DFT results

- Ag₂CdSiTeS₃ in Cm, #8, electron transport: r²SCAN+SOC Seebeck coefficient at 600 K (doping 1e+18 per cm³) -377 μV/K, Seebeck coefficient at 600 K (doping 1e+19 per cm³) -190 μV/K, Seebeck coefficient at 600 K (doping 1e+20 per cm³) -63 μV/K